Computed values

## In$_{0.5}$Ga$_{0.5}$As(110) (clean surface), C atom (in C2H6Ga; bonded to 3 H and Ga; one of 2 alike) of reacted GaMe3 (split into C2H6Ga (on As) and CH3 (on Ga)), coverage 0.69 per nm²
r²SCAN ΔSCF on r²SCAN+rVV10 geometries results
remark: not checked against measurements; the alloy is an ordered stand-in; other products may be lower
E$_{B}$(C 1s) − E$_{B}$(C 1s, C bonded to 3 H and Ga in gas-phase GaMe3): -0.88 eV
initial-state C 1s CLS vs. C bonded to 3 H and Ga in gas-phase GaMe3: 1.01 eV
ΔE$_{FS}$(C 1s) vs. C(3 H, Ga) in GaMe3(g): -1.89 eV